Calculated properties

Calculations on trigonal AuAgPd<sub>2</sub>In<sub>2</sub> (P3m1) (+2% biaxial strain in the (0001) plane) with PET-OMat-S (machine-learned potential) yield a volume of 18.5 Å³/atom. With PET-OMat-S (machine-learned potential), we obtain for SrMoFeP2 (I-4m2) (remark: without LO-TO splitting) a highest zone-center phonon of 375 cm-1.